Simulation summary

Compound & System & Theory & Remark & Result \\
\hline
hydroxylated α-Al2O3(0001), with 15.3 bridging OH per nm² & reaction O-H* + O-Zr(NEtMe)3* → (O)2Zr(NEtMe)2* + HNEtMe (later ligand exchange; following O-H* + Zr(NEtMe)4 → O-Zr(NEtMe)3* + HNEtMe; the grafted Zr is bonded to one O and two OH of the surface), 1.37 nm² cell & HSE06-D3(BJ)//r²SCAN+rVV10 & r2SCAN+rVV10 missed its lab check on barriers & activation barrier 0.05 eV; reverse barrier (from the adsorbed products) 0.28 eV \\
(100) ScF$_3$ at the fivefold site & ligand transfer F* + AlCl(CH3)2 → Cl* + AlF(CH3)2, which hands Cl to a top Sc atom (originally bonded to 5 F; already with 1 Cl in place of as many F), 1.62 nm² slab cell & rev-vdW-DF2//r²SCAN+rVV10 & r2SCAN+rVV10 missed its lab check on barriers; a higher saddle may lie on the way; a lower path may exist; other bonds change too; the saddle covers only part of the step; the saddle may be that of another motion & activation barrier (from the adsorbed state) 1.14 eV; transition-state energy (relative to the separated reactants) -0.77 eV; reverse barrier (from the adsorbed products) 0.36 eV \\
α-cristobalite SiO$_2$(101) surface with 4.9 single silanol groups/nm² & reaction O-H* + Al(OiPr)3 → O-Al(OiPr)2* + iPrOH (first ligand exchange), A$_{cell}$ = 1.63 nm² & r²SCAN+rVV10 & this method missed its lab check on barriers & activation barrier (from the adsorbed state) 0.19 eV; transition-state energy (relative to the separated reactants) -2.00 eV; reverse barrier (from the adsorbed products) 0.73 eV; overall barrier (largest rise from any state to a later one, desorption included) 1.00 eV \\
monoclinic HfO$_2$($\bar{1}$11) bearing 2.3 terminal OH and 2.3 bridging OH per nm² (hydroxylated) & reaction O-H* + NbCl5 → O-NbCl4* + HCl (first ligand exchange), A$_{cell}$ = 1.31 nm² & RPBE//r²SCAN+rVV10 & r2SCAN+rVV10 missed its lab check on barriers; other bonds change too; the saddle covers only part of the step & activation barrier (from the adsorbed state) 0.77 eV; transition-state energy (relative to the separated reactants) -0.25 eV; reverse barrier (from an intermediate) 0.23 eV \\
TiN(111) surface with every next-layer N site occupied by NH & reaction N-Ti(C5H5)(NMe2)2* + NH3 → N-Ti(C5H5)(NH2)(NMe2)* + HNMe2 (co-reactant's ligand exchange; following N-H* + TiCp(NMe2)3 → N-Ti(C5H5)(NMe2)2* + HNMe2; the grafted Ti is bonded to one N of the surface), in-plane supercell area 0.93 nm² & rev-vdW-DF2//r²SCAN+rVV10 & r2SCAN+rVV10 missed its lab check on barriers; a higher saddle may lie on the way & activation barrier (from the adsorbed state) 1.17 eV; transition-state energy (relative to the separated reactants) 0.72 eV; reverse barrier (from the adsorbed products) 1.02 eV \\
silicon (100)-(2×1) with a single hydrogen on each dimer atom & etch step F2(g) → 2 F (together on a further Si), with the surface's Si-Si and Si-H parted, and Si-H formed (the first reaction of F2 near the Si-Si dimer bond of (*Si)2(*SiH)SiF), 1.18 nm² slab cell & rev-vdW-DF2//r²SCAN+rVV10 & r2SCAN+rVV10 missed its lab check on barriers; another bond may react more easily; the saddle may be that of another motion & activation barrier (from the adsorbed state) 0.00 eV; transition-state energy (relative to the separated reactants) -0.12 eV; overall barrier (largest rise from any state to a later one) 0.00 eV \\
(001)-(2×1) surface of Ge, clean away from the reaction site & reaction BCl2* → BCl* + Cl* (decomposition of an adsorbed fragment; the group's Cl moves to a surface Ge atom that is three or more bonds from its site, and its B atom bonds to a surface Ge atom that is bonded to its site) at neighbouring atoms of two dimers in one row (Ge-BCl2 and Ge-Cl), in-plane supercell area 2.56 nm² & r²SCAN+rVV10 & this method missed its lab check on barriers & activation barrier 0.93 eV \\
a-SrTiO$_3$ & reaction Sr-O + H2 → Sr-H + H-O of one molecule with one Sr-O bond, for the bond with the lowest-energy transition state found & r²SCAN+rVV10 & barely checked against measurements; a learned potential made the glass; probably about 0.2 eV too low, to judge by coupled cluster on molecules; the search is unsure in glasses with a metal; reducing the cations instead may be far more favourable; the attacked bond doesn't fully break; includes the molecule's move from another atom, where it may react more easily & activation barrier (from the molecule's lowest state beside the bond) 0.24 eV \\
(0001)-oriented beta-Si$_3$N$_4$ with surface concentrations of 6.0 NH$_2$/nm2 and 6.0 NH/nm2 & reaction N-H* + N-Sn(NMe2)3* → (N)2Sn(NMe2)2* + HNMe2 (later ligand exchange; following N-H* + Sn(NMe2)4 → N-Sn(NMe2)3* + HNMe2; the grafted Sn is bonded to one NH of the surface), A$_{cell}$ = 1.50 nm² & HSE06-D3(BJ)//r²SCAN+rVV10 with a ωB97M-V cluster correction & r2SCAN+rVV10 missed its lab check on barriers; may be largely strain & activation barrier 1.44 eV; reverse barrier (from the adsorbed products) 1.18 eV \\
bare anatase TiO$_2$(001) & etch step Cl2(g) → Cl (on 1 O and 1 Ti) + Cl (on 1 Ti), with the surface's Ti-O parted (Cl2 breaking its Cl-Cl bond), 1.28 nm² slab cell & ωB97M-V//r²SCAN+rVV10 & not checked against measurements; a higher saddle may lie on the way; a lower path may exist; the saddle covers only a later part of the step; the surface is metastable, as it has a lower form & activation barrier (from the start of the path) 0.13 eV; transition-state energy (relative to the separated reactants) -0.46 eV \\
H-covered Ge(001)-2×1, with its top layer of Si & reaction H* + H* → H2(g) (recombinative desorption) at neighbouring atoms of two dimers in one row (Si-H and Si-H), 2.56 nm² cell & HSE06-D3(BJ)//r²SCAN+rVV10 & r2SCAN+rVV10 missed its lab check on barriers & activation barrier 2.34 eV; reverse barrier (from the adsorbed products) 0.10 eV; overall barrier (largest rise from any state to a later one, desorption included) 2.34 eV \\
4H-SiC(0001), with one OH on each top Si atom & reaction O-H* + AlMe3 → O-AlMe2* + CH4 (first ligand exchange), A$_{cell}$ = 0.98 nm² & HSE06-D3(BJ)//r²SCAN+rVV10 with a CCSD(T) cluster correction & r2SCAN+rVV10 missed its lab check on barriers; a lower path may exist; on the hexagonally stacked one of this polytype's two terraces & activation barrier (from the adsorbed state) 0.65 eV; transition-state energy (relative to the separated reactants) -0.16 eV; reverse barrier (from the adsorbed products) 2.53 eV; overall barrier (largest rise from any state to a later one, desorption included) 0.65 eV \\
amorphous Ta2O5 with 4.7 OH per nm² & etch step *Ta + *OH + HF(g) + HF(g) → *Ta-F + HF(g) + H2O(g) (HF turning OH into H2O, with a second HF as the proton's relay), at a site with one Ta that starts bonded to O at 1.88, O at 1.89, O at 1.90, O at 1.91 and O at 2.05 Å, 1.27 nm² cell & rev-vdW-DF2//r²SCAN+rVV10 & not checked against measurements; a barrierless path may exist; a higher saddle may lie on the way; a lower path may exist; one patch of a glass that a learned potential made; the surface is metastable, as it has a lower form & activation barrier (from the adsorbed state) 0.49 eV; transition-state energy (relative to the separated reactants) -0.86 eV; reverse barrier (from the adsorbed products) 0.74 eV; overall barrier (largest rise from any state to a later one, desorption included) 1.19 eV \\
clean GaSb(110) & etch step (*Sb)2(*SbH)GaCl → the surface without it + GaCl(g) (GaCl leaving; once the site has reacted with 1 HCl), 1.58 nm² slab cell & rev-vdW-DF2//r²SCAN+rVV10 & not checked against measurements; it's only for a move to another site; the saddle may be that of another motion & activation barrier 1.44 eV; reverse barrier (from the adsorbed products) 0.75 eV; overall barrier (largest rise from any state to a later one, desorption included) 1.53 eV \\
H-passivated Ge(001)-(2×1) & reaction SiH2Cl2(g) + H* → SiHCl2* + H2(g) (exchange with a surface group; the two bonds swap partners) at a surface Sn atom next to Ge, in-plane supercell area 2.56 nm² & HSE06-D3(BJ)//r²SCAN+rVV10 & not checked against measurements; a lower path may exist & activation barrier (from the adsorbed state) 2.11 eV; transition-state energy (relative to the separated reactants) 1.71 eV; reverse barrier (from the adsorbed products) 2.37 eV; overall barrier (largest rise from any state to a later one, desorption included) 2.11 eV \\
hydroxylated wurtzite ZnO(0001) with 5.6×10¹⁴ cm⁻² bridging OH groups & reaction OH* + NH3 → NH2* + H2O (surface group's replacement), in-plane supercell area 1.08 nm² & rev-vdW-DF2//r²SCAN+rVV10 & not checked against measurements; the polar slab has an unscreened field; the product isn't quite the equation's & activation barrier (from the adsorbed state) 0.38 eV; transition-state energy (relative to the separated reactants) -0.68 eV; reverse barrier (from the adsorbed products) 0.00 eV; overall barrier (largest rise from any state to a later one, desorption included) 1.41 eV \\
YF$_3$(010) surface & ligand transfer F* + Sn(acac)2 → acac* + SnF(acac), which hands acac to a top Y atom (originally bonded to 8 F), 1.66 nm² slab cell & rev-vdW-DF2//r²SCAN+rVV10 & r2SCAN+rVV10 missed its lab check on barriers; a lower path may exist & activation barrier (from an intermediate) 0.38 eV; transition-state energy (relative to the separated reactants) -0.77 eV; reverse barrier (from the adsorbed products) 0.38 eV \\
alpha-AlF$_3$ (01$\bar{1}$2), 5-fold coordinated site & ligand transfer F* + SiCl(CH3)3 → Cl* + SiF(CH3)3, which hands Cl to a top Al atom (originally bonded to 5 F), 1.92 nm² slab cell & RPBE//r²SCAN+rVV10 & r2SCAN+rVV10 missed its lab check on barriers & activation barrier (from the adsorbed state) 0.82 eV; transition-state energy (relative to the separated reactants) 0.78 eV; reverse barrier (from the adsorbed products) 0.56 eV \\
clean (110) surface of AlSb & reaction GaCl3(g) → GaCl2* + Cl* (dissociative adsorption; GaCl2 goes to the Sb atom and Cl to the Al atom) at two bonded surface atoms (bare Al and bare Sb), in-plane supercell area 1.61 nm² & r²SCAN+rVV10 & this method missed its lab check on barriers; the saddle may be that of another motion & activation barrier (from the adsorbed state) 0.58 eV; transition-state energy (relative to the separated reactants) -1.95 eV \\
amorphous Si$_2$N$_2$O surface with 1.7 NH$_2$/nm², 3.4 OH/nm² and 3.4 NH/nm² & etch step (*NH)2(*O)Si(OH) + HF(g) + NH3(g) → (*NH)2(*O)SiF + H2O(g) + NH3(g) (HF replacing OH, with NH3 as the proton's relay), Si site with initial bond lengths Si-O 1.62, 1.66 Å and Si-N 1.70, 1.73 Å, breaking the 1.62 Å bond, 1.18 nm² cell & RPBE//r²SCAN+rVV10 & r2SCAN+rVV10 missed its lab check on barriers; a higher saddle may lie on the way; a proton is already shared or passed in the adsorbed state; its edge-sharing tetrahedra may be unusually reactive; one patch of a glass that a learned potential made; one site of one small amorphous model; the saddle covers only a later part of the step; the surface is metastable, as it has a lower form & activation barrier (from the adsorbed state) 1.43 eV; overall barrier (largest rise from any state to a later one, desorption included) 1.43 eV \\
hydrogenated amorphous Si network (H$_{12}$Si$_{108}$) in which 10% of the atoms are H & reaction Si-H + HBr → Si-Br + H2 of one molecule with one Si-H bond, for the bond with the lowest-energy transition state found & r²SCAN on r²SCAN+rVV10 geometries & barely checked against measurements; a learned potential made the glass; probably about 0.2 eV too low, to judge by coupled cluster on molecules; the molecule may have easier ways to react; a higher saddle may lie on the way & activation barrier (from the molecule's lowest state beside the bond) 0.19 eV \\
clean In$_{0.5}$Ga$_{0.5}$As(110) surface & etch step HF(g) → F (on 1 Ga) + H (on 1 As) (HF splitting its H-F bond, starting over Ga and As), A$_{cell}$ = 1.46 nm² & r²SCAN+rVV10 & not checked against measurements; the alloy is an ordered stand-in & activation barrier (from the adsorbed state) 0.29 eV; transition-state energy (relative to the separated reactants) -0.30 eV; reverse barrier 0.41 eV \\
amorphous Si$_{46}$N$_{32}$C$_{26}$H$_{28}$ (SiCN:H, [H] = 21 at.%) & reaction Si-N + HCl → Si-Cl + H-N of one molecule with one Si-N bond, for the bond with the lowest-energy transition state found & rev-vdW-DF2 on r²SCAN+rVV10 geometries & barely checked against measurements; the glass is a bond-switching model; this glass's gap and easiest reactions may be those of defects; probably about 0.2 eV too low, to judge by coupled cluster on molecules; the molecule may have easier ways to react; the attacked bond doesn't fully break & activation barrier (from the molecule's lowest state beside the bond) 0.20 eV \\
a-La$_2$O$_3$ & reaction La-O + H2 → La-H + H-O of one molecule with one La-O bond, representative scissile bond of 2.41 Å, attacked La center 7-fold coordinated by O, departing O 3-fold by La, angled 104° and 122° from that bond & r²SCAN+rVV10 & barely checked against measurements; a learned potential made the glass; other bonds change too; probably about 0.2 eV too low, to judge by coupled cluster on molecules; the search is unsure in glasses with a metal; the attacked bond doesn't fully break; the product is barely a minimum & activation barrier (from the molecule's lowest state beside the bond) 0.45 eV \\
AlN(0001), with three F for every four top Al atoms & etch step *AlF + HCl(g) → *AlF-Cl + H (on 1 N), where Cl is shared with Al (HCl splitting its H-Cl bond), at a site with one Al that starts bonded to F at 1.67, N at 1.91, N at 1.93 and N at 1.93 Å, 1.00 nm² cell & RPBE//r²SCAN+rVV10 & not checked against measurements; a higher saddle may lie on the way; a lower path may exist; the molecule first splits at other atoms; the polar slab has an unscreened field; the saddle covers only a later part of the step & activation barrier (from the adsorbed state) 1.47 eV; transition-state energy (relative to the separated reactants) 1.05 eV \\
clean (110) surface of InP & reaction GaCl3(g) → GaCl2* + Cl* (dissociative adsorption; GaCl2 goes to the P atom and Cl to the In atom) at two bonded surface atoms (bare In and bare P), in-plane supercell area 1.47 nm² & r²SCAN+rVV10 & this method missed its lab check on barriers & activation barrier (from the adsorbed state) 0.89 eV; transition-state energy (relative to the separated reactants) -1.65 eV; reverse barrier 0.26 eV \\
clean GaN(10$\bar{1}$0) surface & etch step (*N)2(*NH)GaBr → the surface without it + GaBr(g) (GaBr leaving; once the site has reacted with 1 HBr), A$_{cell}$ = 0.99 nm² & r²SCAN+rVV10 & not checked against measurements; a higher saddle may lie on the way; a spin crossing wasn't calculated; it's only for a move to another site; the saddle covers only part of the step; the saddle may be that of another motion & activation barrier 3.58 eV; reverse barrier (from the adsorbed products) 0.10 eV; overall barrier (largest rise from any state to a later one, desorption included) 6.65 eV \\